Simulation summary

Kr in P63/mmc by PET-MAD-S 1.6+D3(BJ) (machine-learned potential) -> average volume per atom 47.0 Å³/atom